DFT results

Calculations on sodium lithium antimonide (NaLi<sub>2</sub>Sb) (#225) with hybrid DFT (HSE06) yield a mixing energy relative to Li<sub>3</sub>Sb and Na<sub>3</sub>Sb in the Fm-3m structure of -21.42 meV/atom.